Calculated properties

At the optB88-vdW//r2SCAN+rVV10 level, tricarbonyl(trimethylenemethane)ruthenium adsorbed on a full inhibitor layer of 1,3-diisopropylimidazol-2-ylidene (bound by IiPr → C9H15N2* + ½ H2; 1.7 per nm²), less one molecule per cell, on clean TiN(100) (1.78 nm² cell) (remark: not checked against measurements) shows a molecular adsorption energy (negative if bound) of -1.35 eV. At the transition-state theory on r2SCAN+rVV10 level, trichloro(cyclopentadienyl)hafnium adsorbed on a full inhibitor layer of butanethiol (bound by BuSH + OH* → C4H9S* + H2O; 3.3 per nm²) on amorphous HfO2 surface bearing 6.7 OH groups per nm² (1.19 nm² cell) (remark: not checked against measurements; one patch of a glass that a learned potential made; with estimated vibrations) shows a Arrhenius activation energy of molecular desorption (250 °C) of 1.34 eV, a log10 of the prefactor of molecular desorption in s⁻¹ (250 °C) of 18.9, a log10 of the rate constant of molecular desorption in s⁻¹ (150 °C) of 3.0, a log10 of the rate constant of molecular desorption in s⁻¹ (250 °C) of 6.0 and a log10 of the rate constant of molecular desorption in s⁻¹ (350 °C) of 8.1.